| crystal | symmetry | method | result |
|---|---|---|---|
| KHg<sub>2</sub>InSe<sub>4</sub> | I222 | r²SCAN+rVV10 | field gradient Vzz (Hg) -61.6 ×10²¹ V/m²; field gradient's asymmetry (Hg) 0.12 |
| IrIn<sub>6</sub>Sb<sub>2</sub> | P-62m | r²SCAN+rVV10 | field gradient Vzz (Ir) 7.25 ×10²¹ V/m²; field gradient's asymmetry (Ir) 0.00; quadrupole coupling size (Ir) 143 MHz; highest NQR line (Ir) 71.6 MHz |
| Y<sub>2</sub>RhPtGa<sub>4</sub> | Amm2 | r2SCAN | field gradient Vzz (Pt) 15.2 ×10²¹ V/m²; field gradient's asymmetry (Pt) 0.31 |
| SrHgCd | P-6m2 | r2SCAN | field gradient Vzz (Hg) 39.4 ×10²¹ V/m²; field gradient's asymmetry (Hg) 0.00 |
| PdAu<sub>2</sub>Te<sub>6</sub> | P-31m | r²SCAN+rVV10 | field gradient Vzz (Au) 4.94 ×10²¹ V/m²; field gradient's asymmetry (Au) 0.00 |
| LaPdPtIn | P-6m2 | r2SCAN | field gradient Vzz (Pt) 15.4 ×10²¹ V/m²; field gradient's asymmetry (Pt) 0.00 |
| V4Mo3Ir | P4/mmm | r2SCAN | field gradient Vzz (Ir) 1.76 ×10²¹ V/m²; field gradient's asymmetry (Ir) 0.00 |
| CsAu2AsSe4 | I222 | r²SCAN+rVV10 | field gradient Vzz (Au) -43.2 ×10²¹ V/m²; field gradient's asymmetry (Au) 0.28 |
| Sc<sub>3</sub>IrIn<sub>3</sub>Si<sub>2</sub> | P-62m | r2SCAN | field gradient Vzz (Ir) 5.10 ×10²¹ V/m²; field gradient's asymmetry (Ir) 0.00 |
| PtCuZn | P3m1 | r2SCAN | field gradient Vzz (Pt) -27.6 ×10²¹ V/m²; field gradient's asymmetry (Pt) 0.00 |
| PdAg<sub>2</sub>Au | P4/mmm | r2SCAN | field gradient Vzz (Au) 8.84 ×10²¹ V/m²; field gradient's asymmetry (Au) 0.00; quadrupole coupling size (Au) 117 MHz; highest NQR line (Au) 58.5 MHz |
| BaHg<sub>4</sub> | I4/mmm | r2SCAN | field gradient Vzz (Hg) 13.7 ×10²¹ V/m²; field gradient's asymmetry (Hg) 0.61 |